Crystal	Case	Method	Remark	C-H separation at the saddle point for the dissociating bond [Å]	abs(ν<sub>imag</sub>) at the TS, rigid slab [cm⁻¹]	net Bader charge on the adsorbate in the activated complex [e]	ZPE correction to E<sub>a</sub>,fwd [eV]
the reaction CHCHCHC* → CCHCHC* + H* on Al-terminated θ-CuAl2(001)	-	rev-vdW-DF2	-	1.66	1090	-3.65	-0.20
the reaction CH2CH2OH* → CH2CHOH* + H* on Mo(110)	-	rev-vdW-DF2	-	1.44	868	-0.71	-0.17
reaction Ru(C2H5)Cp(CO)2* → Ru(CH3CH)Cp(CO)2* + H* on Ru(0001) precovered with 5.0 O per nm²	1.59 nm² cell	rev-vdW-DF2	-	1.48	732	-0.69	-0.16
reaction N(CH3)2* → CH3NCH2* + H* on Si-terminated ZrSi2(021) (axes c < a < b)	-	rev-vdW-DF2	-	1.78	297	-1.36	-0.20
CH<sub>3</sub>C(CH)CH<sub>3</sub>(ads) → CH<sub>3</sub>C(C)CH<sub>3</sub>(ads) + H(ads) on Al-terminated Al<sub>3</sub>Ti(110)	-	rev-vdW-DF2	-	1.66	724	-2.00	-0.16
reaction Ir(Cp)* → Ir(cyclo[CCHCHCHCH])* + H* on Ir(211)	-	rev-vdW-DF2	-	1.54	876	-0.09	-0.16
the reaction C2H6* → C2H5* + H* on Hf/N-terminated HfN(100)	-	rev-vdW-DF2	the program warned about an electronic state	1.60	1106	-0.60	-0.19
the reaction C2H5* → C2H4* + H* on Rh(111)	-	rev-vdW-DF2	-	1.33	330	0.01	-0.11
*CHCHCH → *CHCHC + *H on t-WSi<sub>2</sub>(112) (tetragonal phase, Si-terminated)	-	rev-vdW-DF2	-	1.62	925	-2.13	-0.13
the reaction CH3N(CH2)CHCHN(CH2)CH2* → CH3N(CH)CHCHN(CH2)CH2* + H* on Ni-terminated δ-Ni2Si(100) (axes b < a < c)	-	rev-vdW-DF2	-	1.79	559	-0.74	-0.15
the reaction CH3CH2CH3* → CH3CHCH3* + H* on Mo/Si-terminated tetragonal MoSi2(110)	-	rev-vdW-DF2	-	1.80	484	-0.54	-0.14
surface reaction CH<sub>2</sub>CHC_ads → CHCHC_ads + H_ads on C54-type TiSi<sub>2</sub>(131) terminated by both Si and Ti atoms (axis convention a < b < c)	-	rev-vdW-DF2	the barrier may be too low, as DFT didn't follow the whole path	1.45	662	-2.17	-0.14